Calculated properties

bismuthinite (bismuth trisulfide); r²SCAN+rVV10; Bi–S nearest-neighbor distance 2.61 Å